According to RPBE, aluminum–scandium divacancy in Al2Sc (Fd-3m) (remark: the same calculation in r2SCAN missed its lab check on diffusion in compounds) has an effective formation energy (stoichiometric crystal at 300 °C) of 3.04 eV.
At the rev-vdW-DF2 level, the elementary step CH2N* → CH2* + N* on Si-terminated MoSi2(10-11) (hexagonal phase) shows a C-N distance in the transition state (breaking bond) of 1.97 Å, a magnitude of the transition state's imaginary frequency (rigid slab) of 543 cm-1, a net Bader charge on the adsorbate in the transition state of -2.10 e and a zero-point correction to the forward barrier of -0.09 eV.
At the optB88-vdW//rev-vdW-DF2 level, CH3NC adsorbed on Si-terminated MnP-type RhSi(011) (axes b < a < c) (remark: the same calculation in rev-vdW-DF2 missed its lab check) shows a formation energy (against CH4(g), NH3(g) and H2(g)) of 2.72 eV.
According to B2GP-PLYP-D3(BJ)//ωB97X-D3(BJ), the gas-phase dissociative ionization e⁻ + BH2(CF3) → BH2⁺ + CF3 + 2 e⁻ (remark: not checked against measurements) has a thermochemical threshold energy at 0 K of 12.52 eV.
At the r2SCAN level, H at the Rh(111)/β-Si3N4(0001) coincidence interface (most stable site, one solute atom per 1.56 nm², matched at 25:3 surface cells, rotated by 30°, Si3N4 strained by 2% and 2%) (remark: an idealized interface, with no sites tried inside the Si3N4) shows a shortest H-N distance from the solute of 1.03 Å, a Bader charge of the H solute of 0.36 e and a Voronoi volume of the H solute of 9.1 Å³.
At the PBEsol + harmonic transition-state theory on rescaled r2SCAN geometries and vibrations level, F_i diffusion in CoAl (Pm-3m) (under 1 bar of F2, as if the solution stayed dilute and no compound formed) (remark: not checked against measurements; run without spin, though r2SCAN would give the crystal moments) shows a log10 of the permeability in atoms/(m s) (100 °C) of -2.8, a log10 of the permeability in atoms/(m s) (400 °C) of 6.6 and a log10 of the permeability in atoms/(m s) (800 °C) of 11.1.
At the r2SCAN on r2SCAN+rVV10 geometries level, the reaction Si-O + HCl → Si-Cl + H-O of one molecule with one Si-O bond in organosilicate glass (SiCOH) with one methyl group to three Si (modelled as Si30C10O55H30) (lowest found in a search over such bonds) (remark: the same calculation in r2SCAN+rVV10 missed its lab check on reaction energies; the glass is a bond-switching model) shows a reaction energy (from the free gas and the empty glass, negative if favourable) of -0.22 eV.
At the r2SCAN+rVV10 on rescaled r2SCAN geometries level, C at a vacancy trap site in V (Im-3m) (remark: not checked against measurements; run without spin, though r2SCAN would give the crystal moments) shows a log10 of the vacancies per host atom needed to trap half of the C (100 °C) of -6.0, a log10 of the vacancies per host atom needed to trap half of the C (400 °C) of -3.8 and a log10 of the vacancies per host atom needed to trap half of the C (800 °C) of -2.7.